Formula, Space group, Case, Functional, Remark, Result
Fe5Co9NiSi5, P21, (100) surface, DFT-r2SCAN, "on (100), O next to Fe, H to Co, Fe and Ni", dissociation barrier of adsorbed H2O (r2SCAN) 0.78 eV; r²SCAN barrier height Eb for dissociative chemisorption of gaseous H2O 0.20 eV; r2SCAN transition-state energy for H2O dissociation 0.2 eV
Pd6AuAl(010) slab, Cmcm, -, DFT-r2SCAN, "on (010), next to Pd", "dissociation barrier of adsorbed H2O (r2SCAN) 1.17 eV; r²SCAN barrier height Eb for dissociative chemisorption of gaseous H2O 0.71 eV; adsorption energy ΔE_ads of H2O dissociated into neighboring fragments, calculated with r2SCAN -0.03 eV; r2SCAN transition-state energy for H2O dissociation 0.71 eV"
chalcopyrite MgSnAs2(110) slab, -, -, DFT-r2SCAN, "on (110), O next to Mg, H to As", "dissociation barrier of adsorbed H2O (r2SCAN) 0.85 eV; adsorption energy ΔE_ads of H2O dissociated into neighboring fragments, calculated with r2SCAN -0.44 eV"
ScNi2Pt9CuZn3(101) slab, Pmmm, -, DFT-r2SCAN, "on the ScNiPt5Zn side of (101), O next to Sc, H to Pt and Sc", dissociation barrier of adsorbed H2O (r2SCAN) 0.43 eV; r2SCAN transition-state energy for H2O dissociation -0.62 eV
Ti13Sn8N7(0001) slab, R3m, -, DFT-r2SCAN, "on the first side of (0001), next to Sn", "dissociation barrier of adsorbed H2O (r2SCAN) 1.36 eV; r²SCAN barrier height Eb for dissociative chemisorption of gaseous H2O 1.26 eV; adsorption energy ΔE_ads of H2O dissociated into neighboring fragments, calculated with r2SCAN 0.71 eV; r2SCAN transition-state energy for H2O dissociation 1.26 eV"
Co2FeN3, Imm2, (010) surface, DFT-r2SCAN, "on (010), O next to Co, H to N", "dissociation barrier of adsorbed H2O (r2SCAN) 0.44 eV; r2SCAN transition-state energy for H2O dissociation -0.36 eV; adsorption energy ΔE_ads of H2O dissociated into neighboring fragments, calculated with r2SCAN -0.47 eV"
Nb6Si5(001) slab, Ibam, -, DFT-r2SCAN, "on (001), next to Nb", "dissociation barrier of adsorbed H2O (r2SCAN) 0.45 eV; adsorption energy ΔE_ads of H2O dissociated into neighboring fragments, calculated with r2SCAN -2.25 eV; r2SCAN transition-state energy for H2O dissociation -0.59 eV"